vdW-DF run on LaScNb2O8 [I-4] finished: formation energy referenced to the I41/a phases of LaNbO₄ and ScNbO₄ = 50.79 meV atom⁻¹
PBE run on HfNi₃ [P6₃/mmc], Ta-for-Hf substitution (TaHf), 1-in-6 replacement finished: D(E) averaged from about 0.4 eV below to about 0.4 eV above E_F = 0.381 states/eV per atom
PBE run on CoNiSi₂As₂(112̄0) surface [R3m], 4.1-Å-thick slab finished: D(E) averaged from about 0.2 eV below to about 0.2 eV above E_F = 0.379 states/eV per atom
PBE+D3(BJ) run on PtSSe [P3̄m1] finished: length of lattice vector a = 3.672 Å, cell length c = 9.519 Å
PBEsol run on NaLiTi₂O₄(0 1 0) surface [C2/m], 5.8-Å-thick slab finished: calculated band-gap energy = 0.00 eV
PBE+D3(BJ) run on Zr₂SeTe₃ [P3m1], neutral Te vacancy (VTe) (site 1 of 3), supercell size: 24 atoms finished: D(E) averaged from about 0.4 eV below to about 0.4 eV above E_F = 0.507 states/eV per atom
PET-MAD-S 1.6+D3(BJ) (machine-learned potential) run on orthorhombic ZnGeN₂(0 1 0) surface [Pna2₁], 16.2-Å-thick slab finished: specific surface energy = 2.09 J/m2
PBEsol run on CoCu₂(0 0 1) surface [I4/mmm], 22.0-Å-thick slab finished: D(E) averaged from about 0.2 eV below to about 0.2 eV above E_F = 0.853 states/eV per atom, degree of spin polarisation around E_F = -61.53 %, largest on-site spin moment = 1.603 μB